crystal  symmetry  functional  mean imaginary part of the interband dielectric function from 800 to 2500 nm
B₂DyIr₂  Fddd, no. 70  r2SCAN meta-GGA  18